Computed values

| Compound | Symmetry | System | Theory | Remark | Result |
|---|---|---|---|---|---|
| amorphous oxide with a metal composition of In:Ga:Zn = 1:3:6 | - | Zn atom (bonded to 5 O at 2.01 to 2.16 Å) (the lower in coupling of 2 such), quenched, defect-free, sample ID 4 | LAK on r2SCAN geometries | such values missed their lab check; a learned potential made the glass | zinc-67 quadrupolar coupling C_Q 14.5 MHz |
| nickel monosilicide | Pnma, No. 62 | randomly placed interstitial C atoms, 12.0 for every 100 lattice sites, starting position chosen with an ML potential, no atomic motion, mean over directions | LDA + Kubo-Greenwood on PBEsol geometries | not checked against measurements; the interstitials may not be on their most stable site; another site could change it twofold or more; the lattice partly rebuilt itself on relaxing; a cell changed shape, which a film might not allow | residual (zero-temperature) resistivity 197 μΩ cm; residual resistivity per unit defect concentration 16 μΩ cm per % of sites |
| copper | Fm$\bar{3}$m, No. 225 | free-standing 5.06 nm thick (110) film, number of atomic layers N = 40 | DFT-r2SCAN | not checked against measurements | excess energy with respect to bulk at 0 K 0.051 eV per atom; surface excess energy based on nominal area at 0 K 1.80 J m⁻² |
| gas-phase silylation reaction AlF$_3$ + SiH$_4$ → Al(SiH$_3$)F$_2$ + HF | - | - | CCSD(T)//ωB97X-D3(BJ) | not checked against measurements | 298 K activation enthalpy for the singlet channel measured from the separated-reactant asymptote 167.5 kJ mol⁻¹ |
| Mo$_3$B$_2$ | P4/mbm, No. 127 | - | LAK | not checked against measurements | S$_F$, summed over both spins 34.9 Å⁻²; Fermi velocity averaged over the Fermi surface 6.20 ×10⁵ m/s; DOS at E$_F$ 0.448 states/(eV atom) |
| SiCl4 adsorbed on hydroxylated α-Al2O3(0001), with 5.1 terminal OH and 5.1 bridging OH per nm² | - | coverage 0.73 per nm², intact | RPBE-D3//r2SCAN+rVV10 | not checked against measurements; at best metastable, as a reacted form is lower in r2SCAN+rVV10 | adsorption energy, defined as E(adsorbate/surface) − E(surface) − E(free adsorbate) -0.15 eV |
| gaseous Si(CF3) | - | name: (trifluoromethyl)silicon | binary-encounter-Bethe (BEB) theory on Hartree-Fock orbitals with an ωB97M-V threshold | not checked against measurements | σ$_{ion}$ (total, electron impact, 10 eV) 0.289 Å²; σ$_{ion}$ (total, electron impact, 12 eV) 0.665 Å²; σ$_{ion}$ (total, electron impact, 15 eV) 1.32 Å²; σ$_{ion}$ (total, electron impact, 20 eV) 2.34 Å²; σ$_{ion}$ (total, electron impact, 30 eV) 4.45 Å²; σ$_{ion}$ (total, electron impact, 50 eV) 6.51 Å² |
| TS2 for Si–O bond cleavage in Si(OH)$_3$-OSiH$_3$ (SiO$_2$ cluster model) by aqueous H$_2$PO$_4$⁻ | - | 3 further explicit waters, etchant at 1 mol/L, associative path; at this point: H transfer | B3LYP-D4/C-PCM | - | Si(central)–O(leaving) bond length 1.915 angstrom; magnitude of the imaginary wavenumber 349 cm-1 |
| clean Ir(111) | - | surface Ir atom (bonded to 9 Ir, and to Ru of the adsorbate; level with the adsorbate-free surface's top heavy atom) beside intact adsorbed RuO4, 0.98 nm⁻² coverage | RPBE ΔSCF on r2SCAN+rVV10 geometries | its lab check passed, but had no case like this; at best metastable, as a reacted form is lower | Ir 4f7/2 core-level binding energy relative to E$_F$ (calibrated against one experimental peak) 60.48 eV; binding energy offset of the iridium 4f7/2 photoemission peak from the substrate's own peak -0.32 eV |
| osmium | P6$_3$/mmc, No. 194 | free-standing 0.48 nm diameter [10-10] nanowire, 6 atoms in one repeat length | RPBE on rescaled r2SCAN geometries | - | DOS at E$_F$ 1.67 states/(eV atom) |
| Ru(0001), with a quarter layer of O in hcp hollows (2×2) | - | N atom (bonded to 2 C and Si) of intact adsorbed SiMe3(NEt2), coverage 0.99 per nm² | r2SCAN+rVV10 | - | nitrogen–carbon bond length 1.46 angstrom; nitrogen–silicon bond length 1.74 angstrom; height above the topmost non-hydrogen atom of the adsorbate-free surface 2.4 angstrom |
| single gas-phase pair of neutral Li and Lu atoms | - | lowest state found, head-on (180° c.m. scattering), c.m. energies | scalar-relativistic r2SCAN | not checked against measurements | minimum internuclear distance at a collision energy of 1 eV 1.893 angstrom; minimum internuclear distance at a collision energy of 3 eV 1.617 angstrom; minimum internuclear distance at a collision energy of 10 eV 1.288 angstrom; minimum internuclear distance at a collision energy of 30 eV 1.017 angstrom; minimum internuclear distance at a collision energy of 100 eV 0.738 angstrom; minimum internuclear distance at a collision energy of 300 eV 0.526 angstrom |
| rock-salt MgO with 8 Ca for Mg in 16 formula units | - | one quasi-random cell, stress-free, space group P1, pseudocubic axes a ≤ b ≤ c | DFT-PBEsol | the same calculation in r2SCAN+rVV10 missed its lab check | soft-mode frequency along the a axis 79 cm-1; soft-mode frequency ω$_s$ in the b direction 114 cm-1; soft-mode wavenumber along c 79 cm-1; proportion of the ionic dielectric response along a arising from the soft phonon 0.39; relative contribution of the soft mode to the lattice dielectric constant along b 0.33; Δε$_{soft}$/ε$_{ion}$ along c 0.21 |
| low-density amorphous structure of InGaZnO$_4$ at 4.75 grams per cubic centimetre | - | In atom (bonded to 5 O at 2.05 to 2.51 Å), quenched, defect-free, sample ID 1 | HSE06 on r2SCAN geometries | such values missed their lab check, which had only other elements; a learned potential made the glass; the sign means little, as η is near 1 | ¹¹⁵In quadrupolar coupling constant C_Q -146 MHz |
| electron-impact ion-pair formation from gas-phase MoSCl$_3$ giving MoSCl$_2$⁺ and Cl⁻ | - | - | r2SCAN-D4//ωB97X-D3(BJ) | not checked against measurements | thermochemical threshold at 0 K 8.58 eV |
| one Al adatom on Si(111):Cl (one Cl on each surface Si) | - | - | transition-state theory on HSE06//r2SCAN+rVV10 with r2SCAN+rVV10's prefactor | the same calculation in r2SCAN+rVV10 missed its lab check on barriers; the program warned about an electronic state; may depend on the cell and k-mesh; only a scale, as the barrier is under 3 kT | hopping rate per path in the easiest direction at 400 °C 2.3e+11 s⁻¹ |